First-principles data

According to AM05, neutral Arᵢ in CsAlTe₃ (P2₁/c, monoclinic) (pure-element reservoirs, 40-atom supercell) (remark: doubtful: it includes the strain energy of another functional's geometry) has an E_f of 0.75 eV.
At the PET-MAD-S 1.6 (machine-learned potential) level, neutral v(Te) (site 4 of 5) in Ge₂Sb₄S₃Te₅ (Cm, monoclinic) (pure-element reservoirs, 42-atom supercell) (remark: doubtful: it includes the strain energy of another functional's geometry) shows an E_f of 1.13 eV.
According to PET-MAD-S 1.6+D3(BJ) (machine-learned potential), a neutral Se vacancy in MgZn2SSe2 (I-4m2) (54-atom cell, from the pure elements) has an E_f of 4.26 eV.
According to SevenNet-0 (machine-learned potential), neutral v(Ni) (next to 4 Au, 4 In and 3 Ni) in Ni₂AuIn₂ (P3m1, trigonal) (pure-element reservoirs, 30-atom supercell) has an E_f of 0.35 eV.